NaV3O6 (space group P-1); r2SCAN+U; electric field gradient V_zz at Na: -1.65 ×10²¹ V/m²; EFG asymmetry parameter η at the Na site: 0.11; magnitude of the Na quadrupole coupling constant: 4.15 MHz; max. NQR freq. (Na): 2.08 MHz
Ce3CBi (space group Pm-3m); r2SCAN; electronic density of states at the Fermi level N(E_F): 1.44 per eV per atom
MnB (space group I41/amd); r2SCAN; ρλ along the worst axis: 20.8 ×10⁻¹⁶ Ω m²; current spin polarization: -4 %
Sc8Sb3PTe4 (space group R-3m); r2SCAN; lightness in the CIE L*a*b* color space: 65; CIELAB red-green coordinate a*: 2; colour coordinate b*: 0.00; C*: 2
LaV3O9 (space group C2221); r2SCAN; V–O nearest-neighbor distance: 1.64 Å; La–O nearest-neighbor distance: 2.45 Å
Sn2BrCl3 (space group C2/m); HSE06; calculated VBM–CBM gap: 3.27 eV
C2H13B11KNO (space group C2/m); r2SCAN; r2SCAN gap without SOC: 5.10 eV
NaFeMo2O8 (space group C2/c); r2SCAN+U; elastic stiffness C44: 24.5 GPa; elastic stiffness C55: 18.6 GPa; elastic stiffness C66: 24.0 GPa; elastic stiffness C15: -4.6 GPa; elastic stiffness C25: -8.4 GPa; elastic stiffness C35: -8.3 GPa
Mg3Ag2Ga9 (space group Immm); r2SCAN; elastic stiffness C11: 88.9 GPa; elastic stiffness C12: 74.3 GPa; elastic stiffness C13: 54.7 GPa; elastic stiffness C22: 94.7 GPa; elastic stiffness C23: 32.2 GPa; elastic stiffness C33: 105 GPa
CsW(PO4)2 (space group C2/m); r2SCAN+U; average volume per atom: 16.2 A^3/atom
Sc(OH)I2·5H2O (space group P-1); r2SCAN+rVV10; effective mass of holes in a direction inclined at 9° to [1−1−1]: 7.1 mₑ; m_h* (17° from a): 18 mₑ
Ba3LaB24 (space group P4/mmm); r2SCAN; interband ε_2 at 0.5 eV: 0.77; interband ε_2 at 0.75 eV: 13; interband ε_2 at 1 eV: 4.2; interband ε_2 at 1.25 eV: 1.4; interband ε_2 at 1.5 eV: 0.60; interband ε_2 at 2 eV: 1.3